1. third transition state in the aqueous cleavage of the Si-O bond of Si(OH)2F-OSi(OH)3 (a cluster model of SiO2) by acid hydrolysis with H3O⁺, 3 further explicit waters, etchant at 1 mol/L, associative path; at this point: H transfer: B3LYP-D4/C-PCM Si-O bond distance (bond to the leaving group) 1.860 Å, absolute value of the imaginary frequency 497 cm^-1
2. sixth transition state in the aqueous cleavage of the Si-O bond of SiF3-OSiH3 (a cluster model of SiO2) by water (helped by F⁻), 3 further explicit waters, etchant at 1 mol/L, associative path; at this point: Si-O breaks: B3LYP-D4/C-PCM Si-O bond distance (bond to the leaving group) 2.559 Å, absolute value of the imaginary frequency 32 cm^-1
3. the first intermediate in the aqueous cleavage of the Si-O bond of Si(OSiH3)2Cl-OSiH3 (a cluster model of SiO2) by HF, 3 further explicit waters, etchant at 1 mol/L, associative path; at this point: adduct: B3LYP-D4/C-PCM Si-O bond distance (bond to the leaving group) 1.639 Å, d(Si–F) of the new bond 1.742 Å, angle subtended at the central atom by the added group and the leaving group 92 deg
4. the third intermediate in the aqueous cleavage of the Si-O bond of Si(OH)2-O in the ring Si(OH)2O(SiH2O)4 (a cluster model of SiO2) by water, 3 further explicit waters, in pure water, associative path; at this point: adduct: B3LYP-D4/C-PCM Si-O bond distance (bond to the leaving group) 1.980 Å
5. the second intermediate in the aqueous cleavage of the Si-O bond of Si(CH3)(OH)2-OSi(OH)3 (a cluster model of a low-k organosilicate) by HF2⁻, 3 further explicit waters, etchant at 1 mol/L, associative path; at this point: adduct: B3LYP-D4/C-PCM Si-O bond distance (bond to the leaving group) 2.019 Å, d(Si–F) of the new bond 1.708 Å, angle subtended at the central atom by the added group and the leaving group 175 deg
6. the fourth transition state in the aqueous cleavage of the Si-O bond of SiF2-O in the ring SiF2O(SiH2O)2 (a cluster model of strained SiO2) by HF2⁻, 3 further explicit waters, etchant at 1 mol/L, associative path; at this point: Si-O breaks and H transfer: B3LYP-D4/C-PCM Si-O bond distance (bond to the leaving group) 2.414 Å, absolute value of the imaginary frequency 68 cm^-1
7. second transition state in the aqueous cleavage of the Si-O bond of Si(OPO(OH)2)(OSiH3)2-OSiH3 (a cluster model of SiO2) by acid hydrolysis with H3O⁺, 3 further explicit waters, etchant at 1 mol/L, associative path; at this point: H transfer: B3LYP-D4/C-PCM Si-O bond distance (bond to the leaving group) 1.824 Å, absolute value of the imaginary frequency 364 cm^-1
8. gas-phase reaction Si(OCH3)3(CH2CH2CH3) + HOSiH2OSiH2OH → Si(OCH3)2(CH2CH2CH3)(OSiH2OSiH2OH) + CH3OH, second reactant: a molecular model of a pair of neighbouring silanols; surface modeled: silica: ωB97X-D3(BJ) first reactant's reacting Si–O bond length 1.64 Å, Si–O Mayer bond order in the first reactant (reacting bond) 1.21, Hirshfeld partial charge on the Si atom of the first reactant 0.51 e, H-O distance (shorter reacting bond in the second reactant) 0.96 Å, H-O Mayer bond order (shorter reacting bond in the second reactant) 0.94, H-O distance (longer reacting bond in the second reactant) 0.97 Å
9. first intermediate in the aqueous cleavage of the Si-O bond of Si(OH)3-OSi(OH)3 (a cluster model of SiO2) by water, 2 further explicit waters, in pure water, associative path; at this point: adduct: B3LYP-D4/C-PCM Si-O bond distance (bond to the leaving group) 1.654 Å
10. intermediate (INT) along the aqueous-phase pathway for Si–O bond breaking by the NH2O⁻ anion in the Si(OSiH3)(OH)2-OSiH3 cluster model of SiO2, 3 further explicit waters, etchant at 1 mol/L, associative path; at this point: adduct: B3LYP-D4/C-PCM Si-O bond distance (bond to the leaving group) 1.699 Å
11. first intermediate in the aqueous cleavage of the Si-O bond of Si(OH)F2-OSiH3 (a cluster model of SiO2) by NH2OH (by its O), 3 further explicit waters, etchant at 1 mol/L, associative path; at this point: adduct: B3LYP-D4/C-PCM Si-O bond distance (bond to the leaving group) 1.656 Å
12. fourth transition state in the aqueous cleavage of the Si-O bond of SiF3-OSi(OH)3 (a cluster model of SiO2) by two HF, 3 further explicit waters, etchant at 1 mol/L, its parts already together, associative path; at this point: Si-O breaks: B3LYP-D4/C-PCM Si-O bond distance (bond to the leaving group) 3.203 Å, absolute value of the imaginary frequency 37 cm^-1